Within PBEsol on HSE06 geometries, B on Si's site next to P on Si's site in HfSiO4 (space group I41/amd) (charge +1, spin 1/2, about Cs symmetry, nucleus: O with 1 B at 1.62 Å and 2 Hf at 2.32 to 2.36 Å, with the most spin) is found to have an isotropic part of the ¹⁷O hyperfine tensor of -24.1 MHz, an anisotropic ¹⁷O hyperfine coupling constant b (A∥ = a + 2b) of -86.6 MHz, a ¹⁷O CQ of -7.48 MHz and a spin density integrated over the atom's Voronoi cell of 0.589 electrons.

The complex formed by the hydrogen interstitial and hafnium-site indium in monoclinic HfO₂ (charge +1, spin 1/2, about C1 symmetry, nucleus: O with 3 Hf at 2.09 to 2.14 Å and 1 O at 2.32 Å, 2.32 Å from the atom with the most spin) was studied in PBEsol on HSE06 geometries, where its isotropic part of the ¹⁷O hyperfine tensor equals -29.8 MHz, its anisotropic ¹⁷O hyperfine coupling constant b (A∥ = a + 2b) equals -48.3 MHz, its ¹⁷O CQ equals -4.63 MHz and its spin density integrated over the atom's Voronoi cell equals 0.311 electrons.

Magnesium-site osmium in MgO (charge +1, spin 1/2, about D4h symmetry, nucleus: O with 6 Mg at 2.07 to 2.11 Å, 4.69 Å from the atom with the most spin, mean of 8 alike) was studied in PBEsol on HSE06 geometries, where its isotropic part of the ¹⁷O hyperfine tensor equals -0.69 MHz, its anisotropic ¹⁷O hyperfine coupling constant b (A∥ = a + 2b) equals -0.35 MHz, its ¹⁷O CQ equals -0.14 MHz and its spin density integrated over the atom's Voronoi cell equals 0.002 electrons.

The complex formed by yttrium-site silicon and oxygen-site nitrogen in C-type Y₂O₃ (charge -1, spin 1/2, on the Y site with 6 O at a mean 2.28 Å, about C1 symmetry, nucleus: O with 4 Y at 2.23 to 2.30 Å, 4.26 Å from the atom with the most spin) was studied in DD-PBE0 on HSE06 geometries (remark: this charge is never the stable one), where its isotropic part of the ¹⁷O hyperfine tensor equals -18.3 MHz, its anisotropic ¹⁷O hyperfine coupling constant b (A∥ = a + 2b) equals -3.67 MHz, its ¹⁷O CQ equals -1.07 MHz and its spin density integrated over the atom's Voronoi cell equals 0.069 electrons.

La on Zr's site next to interstitial H in HfZrO4 (space group Pc) (polar orthorhombic phase, Hf and Zr in alternate (001) planes, charge -1, spin 1/2, about C1 symmetry, nucleus: O with 2 Hf at 2.13 to 2.19 Å and 2 Zr at 2.14 to 2.18 Å, 2.18 Å from the atom with the most spin) was studied in HSE06 (remark: this charge is never the stable one), where its isotropic part of the ¹⁷O hyperfine tensor equals -2.31 MHz, its anisotropic ¹⁷O hyperfine coupling constant b (A∥ = a + 2b) equals -6.45 MHz, its ¹⁷O CQ equals -0.93 MHz, its nuclear quadrupole coupling asymmetry η equals 0.80, its spin density integrated over the atom's Voronoi cell equals 0.078 electrons and its PAW-sphere p spin population of the atom equals 0.019 electrons.

Within DD-PBE0 on HSE06 geometries, the complex formed by oxygen-site sulfur and silicon-site hafnium in alpha-quartz SiO₂ (space group P3₂21) (charge +3, spin 1/2, about C1 symmetry, nucleus: O with 2 Si at 1.59 to 1.64 Å, 3.01 Å from the atom with the most spin) is found to have an isotropic part of the ¹⁷O hyperfine tensor of -5.66 MHz, an anisotropic ¹⁷O hyperfine coupling constant b (A∥ = a + 2b) of -1.63 MHz, a ¹⁷O CQ of -6.06 MHz and a spin density integrated over the atom's Voronoi cell of 0.010 electrons.

The complex formed by an oxygen-site vacancy and zirconium-site lanthanum in monoclinic ZrO₂ (space group P2₁/c) (charge +2, spin 1/2, on the O site with 3 Zr at a mean 2.09 Å, about C1 symmetry, nucleus: O with 3 Zr at 2.15 to 2.62 Å and 1 O at 2.43 Å, with the most spin) was studied in HSE06, where its isotropic part of the ¹⁷O hyperfine tensor equals -48.7 MHz, its anisotropic ¹⁷O hyperfine coupling constant b (A∥ = a + 2b) equals -116 MHz, its ¹⁷O CQ equals -12.4 MHz, its nuclear quadrupole coupling asymmetry η equals 0.11, its spin density integrated over the atom's Voronoi cell equals 0.768 electrons and its net s-electron spin within the atom's projector augmented-wave sphere equals 0.012 electrons.

Within PBEsol on HSE06 geometries, interstitial Ta in α-Al2O3 (space group R-3c) (charge +2, spin 1/2, about Ci symmetry, nucleus: O with 4 Al at 1.88 to 2.21 Å and 1 Ta at 2.08 Å, 2.08 Å from the atom with the most spin, mean of 2 alike) (remark: this charge is never the stable one) is found to have an isotropic part of the ¹⁷O hyperfine tensor of 2.91 MHz, an anisotropic ¹⁷O hyperfine coupling constant b (A∥ = a + 2b) of -3.70 MHz, a ¹⁷O CQ of -1.17 MHz and a spin density integrated over the atom's Voronoi cell of 0.035 electrons.